DFT results

crystal & space group & case & method & remark & result \\
\hline
Ga$_{2}$Te$_{5}$ & I4/m, tetragonal & n-type conduction & r2SCAN + spin-orbit coupling & The undoped crystal's own electrons and holes change the coefficient by 10 μV/K or more up to 10¹⁸ per cm³ at 900 K, and the second set's often at heavier doping and lower temperature too. Those values hang on the gap, and on giving electrons and holes the same relaxation time. r2SCAN usually makes a gap too narrow. HSE06 gives these bands a gap of 1.44 eV & S (900 K, doping 1e+18 cm⁻³) -618 μV K⁻¹; S (900 K, doping 1e+19 cm⁻³) -451 μV K⁻¹; S (900 K, doping 1e+20 cm⁻³) -264 μV K⁻¹; S (900 K, doping 1e+21 cm⁻³) -120 μV K⁻¹ \\
RbNaO & P4/nmm, tetragonal & n-type conduction & HSE06 + spin-orbit coupling & - & S (900 K, doping 1e+18 cm⁻³) -499 μV K⁻¹; S (900 K, doping 1e+19 cm⁻³) -304 μV K⁻¹; S (900 K, doping 1e+20 cm⁻³) -129 μV K⁻¹ \\
KPrS$_{2}$ & R$\bar{3}$m, rhombohedral & positive charge carriers (holes) & r2SCAN + spin-orbit coupling & - & S (900 K, doping 1e+18 cm⁻³) 770 μV K⁻¹; S (900 K, doping 1e+19 cm⁻³) 572 μV K⁻¹; S (900 K, doping 1e+20 cm⁻³) 379 μV K⁻¹; S (900 K, doping 1e+21 cm⁻³) 212 μV K⁻¹ \\
full-Heusler YPd$_{2}$Bi & - & n-type conduction & HSE06 + spin-orbit coupling & - & S (900 K, doping 1e+18 cm⁻³) 12 μV K⁻¹; S (900 K, doping 1e+19 cm⁻³) 12 μV K⁻¹; S (900 K, doping 1e+20 cm⁻³) 8 μV K⁻¹; S (900 K, doping 1e+21 cm⁻³) -28 μV K⁻¹ \\
Mg$_{2}$HgCdS$_{4}$ & I$\bar{4}$2m, tetragonal & n-type conduction & r2SCAN + spin-orbit coupling & - & S (900 K, doping 1e+18 cm⁻³) -447 μV K⁻¹; S (900 K, doping 1e+19 cm⁻³) -254 μV K⁻¹; S (900 K, doping 1e+20 cm⁻³) -98 μV K⁻¹ \\
C$_{24}$H$_{20}$BRb & I$\bar{4}$2m, tetragonal & positive charge carriers (holes) & HSE06 + spin-orbit coupling & The holes are so heavy that they may hop rather than move in bands, which the calculation assumes & S (900 K, doping 1e+18 cm⁻³) 813 μV K⁻¹; S (900 K, doping 1e+19 cm⁻³) 614 μV K⁻¹; S (900 K, doping 1e+20 cm⁻³) 416 μV K⁻¹; S (900 K, doping 1e+21 cm⁻³) 211 μV K⁻¹ \\
aluminate sodalite Cd$_{4}$Al$_{6}$O$_{12}$Te & - & n-type conduction & r2SCAN + spin-orbit coupling & - & S (900 K, doping 1e+18 cm⁻³) -503 μV K⁻¹; S (900 K, doping 1e+19 cm⁻³) -307 μV K⁻¹; S (900 K, doping 1e+20 cm⁻³) -132 μV K⁻¹ \\
Cd$_{2}$SeS & I$\bar{4}$2d, tetragonal & positive charge carriers (holes) & HSE06 + spin-orbit coupling & - & S (900 K, doping 1e+18 cm⁻³) 705 μV K⁻¹; S (900 K, doping 1e+19 cm⁻³) 507 μV K⁻¹; S (900 K, doping 1e+20 cm⁻³) 314 μV K⁻¹; S (900 K, doping 1e+21 cm⁻³) 148 μV K⁻¹ \\
YRhTe & F-43m & holes & HSE06 + spin-orbit coupling & - & S (900 K, doping 1e+18 cm⁻³) 482 μV K⁻¹; S (900 K, doping 1e+19 cm⁻³) 348 μV K⁻¹; S (900 K, doping 1e+20 cm⁻³) 178 μV K⁻¹; S (900 K, doping 1e+21 cm⁻³) 78 μV K⁻¹ \\
Bi$_{2}$WO$_{6}$ & P4$_{2}$/mnm, tetragonal & n-type conduction & r2SCAN + spin-orbit coupling & - & S (900 K, doping 1e+18 cm⁻³) -642 μV K⁻¹; S (900 K, doping 1e+19 cm⁻³) -445 μV K⁻¹; S (900 K, doping 1e+20 cm⁻³) -254 μV K⁻¹; S (900 K, doping 1e+21 cm⁻³) -105 μV K⁻¹ \\
LaYCu$_{2}$O$_{2}$Se$_{2}$ & P4mm, tetragonal & n-type conduction & r2SCAN + spin-orbit coupling & - & S (900 K, doping 1e+18 cm⁻³) -562 μV K⁻¹; S (900 K, doping 1e+19 cm⁻³) -369 μV K⁻¹; S (900 K, doping 1e+20 cm⁻³) -212 μV K⁻¹; S (900 K, doping 1e+21 cm⁻³) -124 μV K⁻¹ \\
Ag$_{5}$InF$_{8}$ & C2/m, monoclinic & positive charge carriers (holes) & HSE06 + spin-orbit coupling & The holes are so heavy that they may hop rather than move in bands, which the calculation assumes & S (900 K, doping 1e+18 cm⁻³) 861 μV K⁻¹; S (900 K, doping 1e+19 cm⁻³) 662 μV K⁻¹; S (900 K, doping 1e+20 cm⁻³) 464 μV K⁻¹; S (900 K, doping 1e+21 cm⁻³) 268 μV K⁻¹ \\
MgSc$_{2}$SnO$_{6}$ & R3, rhombohedral & n-type conduction & r2SCAN + spin-orbit coupling & - & S (900 K, doping 1e+18 cm⁻³) -571 μV K⁻¹; S (900 K, doping 1e+19 cm⁻³) -374 μV K⁻¹; S (900 K, doping 1e+20 cm⁻³) -187 μV K⁻¹; S (900 K, doping 1e+21 cm⁻³) -58 μV K⁻¹ \\
ScHCl & R-3m & electrons & HSE06 + spin-orbit coupling & - & S (900 K, doping 1e+18 cm⁻³) -33 μV K⁻¹; S (900 K, doping 1e+19 cm⁻³) -33 μV K⁻¹; S (900 K, doping 1e+20 cm⁻³) -37 μV K⁻¹; S (900 K, doping 1e+21 cm⁻³) -60 μV K⁻¹ \\
Na4Ti5O12 & C2/m & holes & r2SCAN + spin-orbit coupling & - & S (900 K, doping 1e+18 cm⁻³) 846 μV K⁻¹; S (900 K, doping 1e+19 cm⁻³) 648 μV K⁻¹; S (900 K, doping 1e+20 cm⁻³) 450 μV K⁻¹; S (900 K, doping 1e+21 cm⁻³) 258 μV K⁻¹ \\
La2SiO5 & C2/c & holes & r2SCAN + spin-orbit coupling & - & S (900 K, doping 1e+18 cm⁻³) 752 μV K⁻¹; S (900 K, doping 1e+19 cm⁻³) 553 μV K⁻¹; S (900 K, doping 1e+20 cm⁻³) 355 μV K⁻¹; S (900 K, doping 1e+21 cm⁻³) 157 μV K⁻¹ \\
AgBiMo$_{2}$O$_{8}$ & I$\bar{4}$, tetragonal & positive charge carriers (holes) & HSE06 + spin-orbit coupling & The holes are so heavy that they may hop rather than move in bands, which the calculation assumes & S (900 K, doping 1e+18 cm⁻³) 858 μV K⁻¹; S (900 K, doping 1e+19 cm⁻³) 660 μV K⁻¹; S (900 K, doping 1e+20 cm⁻³) 461 μV K⁻¹; S (900 K, doping 1e+21 cm⁻³) 263 μV K⁻¹ \\
In2Se2S & I41md & electrons & HSE06 + spin-orbit coupling & - & S (900 K, doping 1e+18 cm⁻³) -461 μV K⁻¹; S (900 K, doping 1e+19 cm⁻³) -267 μV K⁻¹; S (900 K, doping 1e+20 cm⁻³) -106 μV K⁻¹ \\
β-SiB$_{3}$ & - & n-type conduction & HSE06 + spin-orbit coupling & - & S (900 K, doping 1e+18 cm⁻³) -660 μV K⁻¹; S (900 K, doping 1e+19 cm⁻³) -462 μV K⁻¹; S (900 K, doping 1e+20 cm⁻³) -267 μV K⁻¹; S (900 K, doping 1e+21 cm⁻³) -85 μV K⁻¹ \\
AgNbO3 & Cmcm & electrons & r2SCAN + spin-orbit coupling & - & S (900 K, doping 1e+18 cm⁻³) -708 μV K⁻¹; S (900 K, doping 1e+19 cm⁻³) -512 μV K⁻¹; S (900 K, doping 1e+20 cm⁻³) -319 μV K⁻¹; S (900 K, doping 1e+21 cm⁻³) -144 μV K⁻¹ \\
Sn$_{3}$As$_{4}$ & P$\bar{4}$3m, cubic & positive charge carriers (holes) & r2SCAN + spin-orbit coupling & The undoped crystal's own electrons and holes change the coefficient by 10 μV/K or more up to 10¹⁹ per cm³ at 900 K, and the second set's often at heavier doping and lower temperature too. Those values hang on the gap, and on giving electrons and holes the same relaxation time. r2SCAN usually makes a gap too narrow. HSE06 gives these bands a gap of 1.09 eV & S (900 K, doping 1e+18 cm⁻³) 138 μV K⁻¹; S (900 K, doping 1e+19 cm⁻³) 532 μV K⁻¹; S (900 K, doping 1e+20 cm⁻³) 357 μV K⁻¹; S (900 K, doping 1e+21 cm⁻³) 167 μV K⁻¹ \\
Ca4Mg[B4O6(OH)6](CO3)2 & C2/m & electrons & r2SCAN + spin-orbit coupling & - & S (900 K, doping 1e+18 cm⁻³) -682 μV K⁻¹; S (900 K, doping 1e+19 cm⁻³) -484 μV K⁻¹; S (900 K, doping 1e+20 cm⁻³) -286 μV K⁻¹; S (900 K, doping 1e+21 cm⁻³) -85 μV K⁻¹ \\
K2B12H12 & Fm-3 & holes & r2SCAN + spin-orbit coupling & The holes are so heavy that they may hop rather than move in bands, which the calculation assumes & S (900 K, doping 1e+18 cm⁻³) 960 μV K⁻¹; S (900 K, doping 1e+19 cm⁻³) 762 μV K⁻¹; S (900 K, doping 1e+20 cm⁻³) 563 μV K⁻¹; S (900 K, doping 1e+21 cm⁻³) 366 μV K⁻¹ \\
Ca2(SO3)(SO4) & P-1 & electrons & r2SCAN + spin-orbit coupling & - & S (900 K, doping 1e+18 cm⁻³) -760 μV K⁻¹; S (900 K, doping 1e+19 cm⁻³) -562 μV K⁻¹; S (900 K, doping 1e+20 cm⁻³) -364 μV K⁻¹; S (900 K, doping 1e+21 cm⁻³) -170 μV K⁻¹ \\
Ag$_{3}$GeF$_{7}$ & Cm, monoclinic & n-type conduction & r2SCAN + spin-orbit coupling & - & S (900 K, doping 1e+18 cm⁻³) -561 μV K⁻¹; S (900 K, doping 1e+19 cm⁻³) -371 μV K⁻¹; S (900 K, doping 1e+20 cm⁻³) -184 μV K⁻¹ \\
beta′-As$_{2}$Te$_{3}$ & - & n-type conduction & r2SCAN + spin-orbit coupling & The undoped crystal's own electrons and holes change the coefficient by 10 μV/K or more up to 10¹⁹ per cm³ at 600 K and up to 10²⁰ at 900 K, and the second set's often at heavier doping and lower temperature too. Those values hang on the gap, and on giving electrons and holes the same relaxation time. r2SCAN usually makes a gap too narrow. In the DFT code and without spin-orbit coupling, HSE06 gives these bands a gap of 0.62 eV & S (900 K, doping 1e+18 cm⁻³) -21 μV K⁻¹; S (900 K, doping 1e+19 cm⁻³) -87 μV K⁻¹; S (900 K, doping 1e+20 cm⁻³) -222 μV K⁻¹; S (900 K, doping 1e+21 cm⁻³) -100 μV K⁻¹ \\
BaWO4 & P21/c & electrons & r2SCAN + spin-orbit coupling & The electrons are so heavy that they may hop rather than move in bands, which the calculation assumes & S (900 K, doping 1e+18 cm⁻³) -765 μV K⁻¹; S (900 K, doping 1e+19 cm⁻³) -566 μV K⁻¹; S (900 K, doping 1e+20 cm⁻³) -368 μV K⁻¹; S (900 K, doping 1e+21 cm⁻³) -167 μV K⁻¹ \\
Cu2ZnSnTe2Se2 & Fmm2 & electrons & HSE06 + spin-orbit coupling & - & S (900 K, doping 1e+18 cm⁻³) -68 μV K⁻¹; S (900 K, doping 1e+19 cm⁻³) -157 μV K⁻¹; S (900 K, doping 1e+20 cm⁻³) -123 μV K⁻¹ \\
RbSb2(PO4)(SO4)2 & P-1 & electrons & HSE06 + spin-orbit coupling & - & S (900 K, doping 1e+18 cm⁻³) -715 μV K⁻¹; S (900 K, doping 1e+19 cm⁻³) -517 μV K⁻¹; S (900 K, doping 1e+20 cm⁻³) -319 μV K⁻¹; S (900 K, doping 1e+21 cm⁻³) -129 μV K⁻¹ \\
Ge(SO$_{3}$)$_{2}$ & P2$_{1}$/c, monoclinic & positive charge carriers (holes) & HSE06 + spin-orbit coupling & The holes are so heavy that they may hop rather than move in bands, which the calculation assumes & S (900 K, doping 1e+18 cm⁻³) 892 μV K⁻¹; S (900 K, doping 1e+19 cm⁻³) 694 μV K⁻¹; S (900 K, doping 1e+20 cm⁻³) 495 μV K⁻¹; S (900 K, doping 1e+21 cm⁻³) 296 μV K⁻¹ \\
Zn$_{3}$(BO$_{3}$)$_{2}$ & P$\bar{1}$, triclinic & positive charge carriers (holes) & HSE06 + spin-orbit coupling & - & S (900 K, doping 1e+18 cm⁻³) 774 μV K⁻¹; S (900 K, doping 1e+19 cm⁻³) 576 μV K⁻¹; S (900 K, doping 1e+20 cm⁻³) 378 μV K⁻¹; S (900 K, doping 1e+21 cm⁻³) 179 μV K⁻¹ \\
KC$_{6}$O$_{3}$NH$_{2}$Cl$_{2}$ & P$\bar{1}$, triclinic & positive charge carriers (holes) & r2SCAN + spin-orbit coupling & - & S (900 K, doping 1e+18 cm⁻³) 720 μV K⁻¹; S (900 K, doping 1e+19 cm⁻³) 523 μV K⁻¹; S (900 K, doping 1e+20 cm⁻³) 325 μV K⁻¹; S (900 K, doping 1e+21 cm⁻³) 125 μV K⁻¹ \\